Simulation summary

crystal & symmetry & case & theory & remark & result \\
\hline
lanthanum yttrium bismuth telluride (La$_2$YBiTe$_2$) & C2, monoclinic & - & BEEF-vdW & - & electronic DOS in a window of about ±0.4 eV centered on the Fermi energy 0.764 states/eV per atom \\
TaMoSi & P-62m & Sb substituting for Si (6-fold site), 1 in 9 & r2SCAN+SOC & - & electronic DOS in a window of about ±0.4 eV centered on the Fermi energy 0.325 states/eV per atom \\
thallium technetium fluoride (Tl$_2$TcF$_6$) & P$\bar{3}$m1, trigonal & thallium-site mercury, 1/6 substitution & v2-sregTM & doubtful: the average over energy may be far from the value at the Fermi level itself, and can even change the other way & electronic DOS in a window of about ±0.4 eV centered on the Fermi energy 0.924 states/eV per atom \\
La-Pd compound La$_3$Pd & Cmcm, orthorhombic & - & vdW-DF2 & - & electronic DOS in a window of about ±0.4 eV centered on the Fermi energy 1.401 states/eV per atom \\
Ca2Pd6Sn & P-3 & neutral Pd vacancy, 27-atom cell & r2SCAN+D3(BJ)-ATM & - & electronic DOS in a window of about ±0.4 eV centered on the Fermi energy 0.364 states/eV per atom \\
Cu-Sn compound Cu$_3$Sn & I4/mmm, tetragonal & neutral missing copper atom (site 1 of 2), 32-atom host supercell & PBEsol & - & electronic DOS in a window of about ±0.4 eV centered on the Fermi energy 0.269 states/eV per atom \\
niobium tungsten tin sulfide (NbWSnS$_6$) & - & atomically thin sheet & r2SCAN & - & electronic DOS in a window of about ±0.4 eV centered on the Fermi energy 0.284 states/eV per atom \\
copper titanium germanide (CuTiGe) & Pnma, orthorhombic & - & LDA & - & electronic DOS in a window of about ±0.4 eV centered on the Fermi energy 0.639 states/eV per atom \\
Ge4SiC & I-4m2 & - & HISS & - & electronic DOS in a window of about ±0.4 eV centered on the Fermi energy 0.009 states/eV per atom \\
AlB2-type scandium diboride & - & scandium-site gallium, doped with 5.56% gallium & r2SCAN+D3(BJ) & - & electronic DOS in a window of about ±0.4 eV centered on the Fermi energy 0.257 states/eV per atom \\
Ti-Fe-Ir-In compound TiFeIrIn & F$\bar{4}$3m, cubic & - & OFR2 & - & electronic DOS in a window of about ±0.4 eV centered on the Fermi energy 0.459 states/eV per atom \\
Mg-Zr-Zn-Cd compound Mg$_4$Zr$_4$ZnCd & Cmmm, orthorhombic & - & PBEsol & - & electronic DOS in a window of about ±0.4 eV centered on the Fermi energy 0.811 states/eV per atom; highest Γ-point phonon frequency of the simulation cell 269.5 1/cm; Mg$_2$Zr$_2$Zn–Mg$_2$Zr$_2$Cd mixing energy (I4/mmm endmembers as reference) 13.71 meV per atom \\